Computed values

Within r²SCAN+rVV10, amorphous La70Zr30 oxide (remark: a learned potential made the glass) is found to have a dens. of 6.004 g/cm³, a tensile modulus of 86.9 GPa, an average cation coordination number of 6.52, a mean nearest-neighbour bond distance of 2.377 Å and an energy of formation from the elements of -3.70 eV per atom.
Within r²SCAN+rVV10, As₂₃Se₇₇ glass (remark: a learned potential made the glass) is found to have a dens. of 4.329 g/cm³, a tensile modulus of 13.1 GPa, an average coordination number of 2.23, a mean nearest-neighbour bond distance of 2.401 Å and an energy of formation from the elements of 0.0155 eV per atom.
Within r²SCAN with HSE06's shift, amorphous Hf49Ta32Lu19 oxide (remark: a learned potential made the glass) is found to have a theoretical optical band gap E_g from the Tauc plot of 4.99 eV and a refractive index (633 nm) of 2.067.
Within r2SCAN meta-GGA, Ge₂₆Se₅₀Te₂₄ glass (remark: a learned potential made the glass) is found to have a static dielectric constant ε_0 of 10.6.